Computed values

Pb2ZrTiO6 (110) (I4mm) [perovskite (100)] covered by BaNb4O6 (001) (P4/mmm)
functional: r²SCAN+rVV10 with HSE06 band edges
remark: this method failed a lab check: a barrier's change between two metals on one substrate
Schottky barrier Φn: 0.47 eV

VRh3 on InGaAs2(001)
functional: r²SCAN with HSE06 band edges
remark: this method failed its lab check
Schottky barrier Φn: 0.18 eV
Schottky barrier Φp: 0.34 eV

WSi2 (110)–BiOBr monolayer interface
functional: r²SCAN+rVV10 with HSE06 band edges
remark: this method failed a lab check: a barrier's change between two contacts, against spectra
Schottky barrier Φn: -0.638 eV

MoAl5 on InGaP2(001)
functional: r²SCAN with HSE06 band edges
remark: this method failed its lab check
Schottky barrier Φn: 0.61 eV

Cr/In2AsP (110) contact
functional: r²SCAN with HSE06 band edges
remark: this method failed a lab check: a barrier's change between two contacts on one III–V crystal; this method failed a lab check: a barrier's change between two nitrides or other such compounds on Si or Ge
Schottky barrier Φn: -0.15 eV
Schottky barrier Φp: 0.90 eV

TaSi2 on InGaP2(001)
functional: r²SCAN with HSE06 band edges
remark: this method failed a lab check: a barrier's change between two contacts on one III–V crystal; this method failed a lab check: a barrier's change between two nitrides or other such compounds on Si or Ge
Schottky barrier Φn: 0.86 eV
Schottky barrier Φp: 0.88 eV

Ga/F-terminated diamond (001) contact
functional: r²SCAN with HSE06 band edges
remark: this method failed its lab check
Schottky barrier Φn: 1.24 eV

BiF3 (010) (Pnma) covered by Nb2AlC (0001) (P63/mmc)
functional: r²SCAN+rVV10 with HSE06 band edges
remark: this method failed a lab check: a barrier's change between two metals on one substrate
Schottky barrier Φn: 0.49 eV

InBi on β-Ga2O3(-201)
functional: r²SCAN with HSE06 band edges
remark: this method failed its lab check
Schottky barrier Φn: 0.18 eV
Schottky barrier Φp: 4.00 eV

GeO2 (10-10) (P3121) covered by PtSi (100) (Pnma)
functional: r²SCAN+rVV10 with HSE06 band edges
remark: this method failed a lab check: a barrier's change between two metals on one substrate
Schottky barrier Φn: 1.37 eV
Schottky barrier Φp: 4.07 eV

TiSi/InGaP2 (001) contact
functional: r²SCAN with HSE06 band edges
remark: this method failed a lab check: a barrier's change between two contacts on one III–V crystal; this method failed a lab check: a barrier's change between two nitrides or other such compounds on Si or Ge
Schottky barrier Φn: 0.82 eV
Schottky barrier Φp: 0.91 eV

TiC (100)–Bi2Te3 monolayer interface
functional: r²SCAN+rVV10 with HSE06 band edges
remark: this method failed a lab check: a barrier's change between two contacts, against spectra
Schottky barrier Φn: -0.585 eV
Schottky barrier Φp: 1.022 eV

W (111)–BiOI monolayer interface
functional: r²SCAN+rVV10 with HSE06 band edges
remark: the sheet didn't stay whole; this method failed a lab check: a barrier's change between two contacts, against spectra
Schottky barrier Φn: -0.745 eV

TiCu2Al/AlGaSb2 (001) contact
functional: r²SCAN with HSE06 band edges
remark: this method failed its lab check
Schottky barrier Φn: 0.47 eV
Schottky barrier Φp: 0.38 eV

Pm-3m PrHg(110) on R-3m GeSb2Te4(0001)
functional: r²SCAN+rVV10 with HSE06 band edges
remark: this method failed a lab check: a barrier's change between two metals on one substrate; 4f levels left out
Schottky barrier Φn: -0.09 eV
Schottky barrier Φp: 0.21 eV

TlI (001) (Cmcm) covered by Sb2Te (0001) (P-3m1)
functional: r²SCAN+rVV10 with HSE06 band edges
remark: this method failed a lab check: a barrier's change between two metals on one substrate
Schottky barrier Φn: 0.88 eV

I4/mcm Nb5Si3(110) on Pm-3m CsPbCl3(110)
functional: r²SCAN+rVV10 with HSE06 band edges
remark: this method failed a lab check: a barrier's change between two metals on one substrate
Schottky barrier Φn: 1.36 eV
Schottky barrier Φp: -0.02 eV

P63/mmc CuS(0001) on P21 Te2O5(001)
functional: r²SCAN+rVV10 with HSE06 band edges
remark: this method failed a lab check: a barrier's change between two metals on one substrate
Schottky barrier Φn: 0.24 eV
Schottky barrier Φp: 3.09 eV

VRh3 on InAlAs2(001)
functional: r²SCAN with HSE06 band edges
remark: this method failed its lab check
Schottky barrier Φn: 0.52 eV
Schottky barrier Φp: 0.84 eV

CsPbF3 (100) (Pm-3m) covered by Cu (100) (Fm-3m)
functional: r²SCAN+rVV10 with HSE06 band edges
remark: this method failed a lab check: a barrier's change between two metals on one substrate
Schottky barrier Φn: 1.64 eV

HfC on InGaAs2(001)
functional: r²SCAN with HSE06 band edges
remark: this method failed a lab check: a barrier's change between two contacts on one III–V crystal; this method failed a lab check: a barrier's change between two nitrides or other such compounds on Si or Ge
Schottky barrier Φn: -0.46 eV
Schottky barrier Φp: 0.98 eV

Lu/InGaAs2 (001) contact
functional: r²SCAN with HSE06 band edges
remark: this method failed a lab check: a barrier's change between two contacts on one III–V crystal; this method failed a lab check: a barrier's change between two nitrides or other such compounds on Si or Ge
Schottky barrier Φn: -0.47 eV
Schottky barrier Φp: 0.99 eV

Bi2Sn2O7 (110) (Fd-3m) covered by W (110) (Im-3m)
functional: r²SCAN+rVV10 with HSE06 band edges
remark: this method failed a lab check: a barrier's change between two metals on one substrate
Schottky barrier Φn: 0.68 eV

CaGe2 on F-terminated diamond(111)
functional: r²SCAN with HSE06 band edges
remark: this method failed its lab check
Schottky barrier Φn: 2.66 eV
Schottky barrier Φp: 2.64 eV

YCu2 on Ga2AsSb(001)
functional: r²SCAN with HSE06 band edges
remark: this method failed its lab check
Schottky barrier Φn: -0.06 eV
Schottky barrier Φp: 0.47 eV

Bi2Sn2O7 (110) (Fd-3m) covered by TmIn3 (110) (Pm-3m)
functional: r²SCAN+rVV10 with HSE06 band edges
remark: this method failed a lab check: a barrier's change between two metals on one substrate; 4f levels left out
Schottky barrier Φn: 0.29 eV

SiO2 (10-10) (P3221) covered by SrSn2As2 (0001) (R-3m)
functional: r²SCAN+rVV10 with HSE06 band edges
remark: this method failed a lab check: a barrier's change between two metals on one substrate
Schottky barrier Φn: 3.18 eV
Schottky barrier Φp: 4.68 eV

ZrN (100)–PbI2 monolayer interface
functional: r²SCAN+rVV10 with HSE06 band edges
remark: the sheet didn't stay whole; this method failed a lab check: a barrier's change between two contacts, against spectra
Schottky barrier Φn: 1.189 eV

γ-LiAlO2-type LiAlO2 (100) covered by K (110)
functional: r²SCAN+rVV10 with HSE06 band edges
Schottky barrier Φn: 1.92 eV

Pb2ZrTiO6 (110) (I4mm) [perovskite (100)] covered by Ir (100) (Fm-3m)
functional: r²SCAN+rVV10 with HSE06 band edges
remark: this method failed a lab check: a barrier's change between two metals on one substrate
Schottky barrier Φn: 1.31 eV

ErGa2/β-Ga2O3 (-201) contact
functional: r²SCAN with HSE06 band edges
remark: this method failed its lab check; 4f levels left out
Schottky barrier Φn: -0.40 eV
Schottky barrier Φp: 4.59 eV

Nb2CS2–BiOI monolayer interface
functional: r²SCAN+rVV10 with HSE06 band edges
remark: this method failed a lab check: a barrier's change between two contacts, against spectra
Schottky barrier Φn: 0.788 eV